Computed values

trigonal CuIr<sub>4</sub>RuW<sub>2</sub> (11-20) surface (space group P3m1, no. 156), 4.1 Å thick layer by HSE → density of electronic states g(E) within roughly 0.2 eV on either side of the Fermi level 0.689 states/eV per atom
trigonal GaSc<sub>3</sub>Zn<sub>2</sub> (space group P-3m1, no. 164), Ti at the Sc position (8-fold site), site fraction 1/18 by HSE → energy of substitution 0.7 eV
hexagonal ScSiZr (space group P-62m, no. 189), neutral Zr vacancy defect, 27-atom host supercell, chemical potentials taken from the elemental phases by PET-OMat-S (machine-learned potential) → energy of formation 2.7 eV
wurtsalt N<sub>2</sub>ZnZr (11-20) surface, 8.2 Å thick layer by HISS → VBM depth below vacuum 5.2 eV
cubic NiPdSb (space group F-43m, no. 216), Si at the Sb position, site fraction 1/8 by PET-MAD-S 1.6 (machine-learned potential) → energy of substitution 0.4 eV
MgLaPd2 (space group R-3m), (10-10) surface, 7.8 Å film by SevenNet-0 (machine-learned potential) → surface energy γ 0.9 J/m2
LiO3 (space group Imm2), (100) surface, 6.8 Å film by MS1 → density of electronic states g(E) within roughly 0.2 eV on either side of the Fermi level 0.413 states/eV per atom
trigonal H<sub>6</sub>Mg<sub>2</sub>Sr (space group P-31m, no. 162), Ca at the Mg position, site fraction 1/6 by CAM-B3LYP → theoretical largest E<sub>g</sub> near the Fermi energy 7.087 eV, theoretical energy separation between the highest filled and lowest empty states 7.087 eV
PaP2 (space group P4/nmm), neutral P vacancy (8-fold site), 24-atom cell by GGA-PBEsol → density of electronic states g(E) within roughly 0.4 eV on either side of the Fermi level 0.795 states/eV per atom
orthorhombic S<sub>3</sub>ScU (space group Cmcm, no. 63), Mn at the Sc position, site fraction 1/6 by HISS → net μ<sub>spin</sub> per cell 21.54 Bohr magnetons, maximum spin magnetic moment on a single atom 4.277 Bohr magnetons
trigonal AlBa<sub>3</sub>O<sub>9</sub>Sn<sub>2</sub> (space group P-3m1, no. 164), neutral interstitial H atom, supercell size: 30 atoms by r2SCAN-L → density of electronic states g(E) within roughly 0.4 eV on either side of the Fermi level 0.422 states/eV per atom
tetragonal GeO<sub>5</sub>Sc<sub>2</sub> (space group I4<sub>1</sub>/amd, no. 141) by GGA-PBEsol → hole effective mass (harmonic mean over directions) 0.736 mₑ, G<sub>H</sub> 77.49 GPa, Young's modulus (Voigt–Reuss–Hill average) 200.1 GPa, stiffness matrix element C11 320.9 GPa, stiffness matrix element C12 117.4 GPa, stiffness matrix element C13 106.0 GPa
monoclinic Ba<sub>2</sub>Sb<sub>4</sub>Sn<sub>2</sub>Sr (010) surface (space group C2/m, no. 12), 10.7 Å thick layer by DFT-LDA (remark: doubtful: it includes the strain energy of another functional's geometry) → surface energy γ 0.6 J/m2
rhombohedral CdHg<sub>3</sub>Te<sub>7</sub>Zn<sub>3</sub> (space group R3m, no. 160), neutral Zn-on-Hg antisite defect (site 2 of 3), 42-atom host supercell, chemical potentials taken from the elemental phases by HSE (remark: doubtful: it includes the strain energy of another functional's geometry) → energy of formation -0.7 eV
orthorhombic Ag<sub>2</sub>S<sub>4</sub>SnSr (space group I222, no. 23) by PET-OMat-S+D3(BJ) (machine-learned potential) → ΔH<sub>f</sub> -0.8 eV atom⁻¹
HfPd2Si2 (space group I4/mmm), (100) surface, 7.8 Å film by sX-LDA (remark: doubtful: it includes the strain energy of another functional's geometry) → surface energy γ 1.9 J/m2